DFT results

We ran DFT-r2SCAN on ZnGaON (Pmc2_1) and found that its calculated band-gap energy is 0.80 eV. We ran DFT-HSE06 on Sr2ZnScO5 (Cmc2_1) and found that its calculated band-gap energy is 0.00 eV. When AmB4O7 (Pmn2_1) is calculated with DFT-HSE06, the calculated band-gap energy is 3.75 eV. When MnIn2TeO8 (Cmmm) is calculated with DFT-HSE06, the calculated band-gap energy is 2.55 eV. We ran DFT-r2SCAN on B2 RhZn and found that its calculated band-gap energy is 0.00 eV. When AgCuGeF6 (P-31c) is calculated with DFT-HSE06, the calculated band-gap energy is 1.90 eV. When Zn4MnSe5 (P3m1) is calculated with DFT-r2SCAN, the calculated band-gap energy is 1.61 eV. When Ru2NbAl (Fm-3m) is calculated with DFT-HSE06, the calculated band-gap energy is 0.19 eV. When Rb2NaScBr6 (Fm-3m) is calculated with DFT-HSE06, the calculated band-gap energy is 4.52 eV. We ran DFT-r2SCAN on Gd2C3 (I-43d) and found that its calculated band-gap energy is 0.00 eV. We ran GW (G0W0@r2SCAN) on zinc zirconate (R-3c) and found that its calculated band-gap energy is 5.70 eV. We ran DFT-HSE06 on C6H18MgN4O12S2 (P-1) and found that its calculated band-gap energy is 6.17 eV. We ran DFT-HSE06 on Rb3HgF6 (P2_1/c) and found that its calculated band-gap energy is 1.56 eV. We ran GW (G0W0@HSE06) on Ag2HgSiTe2Se2 (Fmm2) and found that its calculated band-gap energy is 0.91 eV. When AgPb2MnCl8 (P2/m) is calculated with DFT-HSE06, the calculated band-gap energy is 0.00 eV. We ran DFT-HSE06 on Rb3Ac2ScS6 (C2/m) and found that its calculated band-gap energy is 3.40 eV.